At the HSE06 level, a defect-free Si-O bonding site near the interface of an a-SiO2 film on a-InGaZnO4 (model 2) (0.8 Å into the amorphous SiO2 from interface 2, total charge 0, reaction: Si-O + H2 → Si-H + H-O) (remark: one path at one site in one model; an end point may not be fully relaxed; not checked against measurements) shows an energy of the final state relative to the neutral site alone and H2 in the gas of 1.64 eV.
According to r2SCAN, an O vacancy near the amorphous Al2O3/β-Ga2O3(-201) interface (3.3 Å into the β-Ga2O3 from interface 1, total charge 0, reaction: the O vacancy + H2 → 2 H on its cations) (remark: one path at one site in one model; not checked against measurements) has an energy of the final state relative to the neutral site alone and H2 in the gas of 0.60 eV.
At the HISS level, a regular Hf-O bond near the interface of HfO2 on Si(001) (1.7 Å into the amorphous HfO2 from interface 1, the upper (001) face of Si against HfO2, total charge 0, reaction: among the atoms of Hf-O + H2, a step that breaks Si-O and H-H and forms Si-H, O-Hf and O-H) (remark: one path at one site in one model; an end point may not be fully relaxed; not checked against measurements) shows an energy of the final state relative to the neutral site alone and H2 in the gas of 1.59 eV.
At the r2SCAN+rVV10 level, near-interface oxygen vacancy in a-Al2O3/a-InGaZn4O7 (2.2 Å into the amorphous InGaZn4O7 from interface 1, total charge 0, reaction: the O vacancy + H2 → 2 H on its cations) (remark: one path at one site in one model; not checked against measurements) shows an energy of the final state relative to the neutral site alone and H2 in the gas of -0.46 eV.
According to r2SCAN, near-interface oxygen vacancy in a-Al2O3/a-InGaZnO4 (2.0 Å into the amorphous Al2O3 from interface 2, total charge 0, reaction: the O vacancy + H2 → 2 H on its cations) (remark: one path at one site in one model; may include a change elsewhere in the stack; not checked against measurements) has an energy of the final state relative to the neutral site alone and H2 in the gas of -0.37 eV.
At the HSE06 level, near-interface oxygen vacancy in a-HfO2/a-InGaZnO4 (1.1 Å into the amorphous HfO2 from interface 1, total charge 0, reaction: the O vacancy + H2 → 2 H on its cations) (remark: one path at one site in one model; may include a change elsewhere in the stack; not checked against measurements) shows an energy of the final state relative to the neutral site alone and H2 in the gas of -1.70 eV.
At the r2SCAN+rVV10 level, near-interface oxygen vacancy in a-HfO2/a-InGaZn4O7 (1.8 Å into the amorphous InGaZn4O7 from interface 1, total charge 0, reaction: the O vacancy + H2 → 2 H on its cations) (remark: one path at one site in one model; not checked against measurements) shows an energy of the final state relative to the neutral site alone and H2 in the gas of 0.19 eV.
According to RPBE, an O vacancy near the interface of amorphous HfO2 on amorphous Al2O3 (5.5 Å into the amorphous HfO2 from interface 1, total charge 0, reaction: the O vacancy + H2 → 2 H on its cations) (remark: one path at one site in one model; may include a change elsewhere in the stack; not checked against measurements) has an energy of the final state relative to the neutral site alone and H2 in the gas of -0.91 eV.
According to HISS, a regular In-O bond near the interface of amorphous Al2O3 on amorphous In3GaZn2O8 (3.3 Å into the amorphous In3GaZn2O8 from interface 2, total charge 0, reaction: In-O + H2 → In-H + H-O) (remark: one path at one site in one model; the bonds that change differ from those named; an end point may not be fully relaxed; the path dips below its end; not checked against measurements) has an energy of the final state relative to the neutral site alone and H2 in the gas of 0.56 eV.
According to HISS, near-interface oxygen vacancy in a-HfO2/a-In2O3 (6.5 Å into the amorphous In2O3 from interface 1, total charge 0, reaction: the O vacancy + H2 → 2 H on its cations) (remark: one path at one site in one model; an end point may not be fully relaxed; the path dips below its end; not checked against measurements) has an energy of the final state relative to the neutral site alone and H2 in the gas of 0.23 eV.
At the r2SCAN level, an O vacancy near the interface of amorphous Al2O3 on bixbyite In2O3(001) (1.9 Å into the amorphous Al2O3 from interface 2, total charge 0, reaction: the O vacancy + H2 → 2 H on its cations) (remark: one path at one site in one model; may include a change elsewhere in the stack; not checked against measurements) shows an energy of the final state relative to the neutral site alone and H2 in the gas of -0.70 eV.
According to HSE06, an O vacancy near the interface of amorphous HfO2 on amorphous InGa3Zn2O8 (5.5 Å into the amorphous HfO2 from interface 2, total charge 0, reaction: the O vacancy + H2 → 2 H on its cations) (remark: one path at one site in one model; the H2 is bound to the site; may include a change elsewhere in the stack; not checked against measurements) has an energy of the final state relative to the neutral site alone and H2 in the gas of -1.37 eV.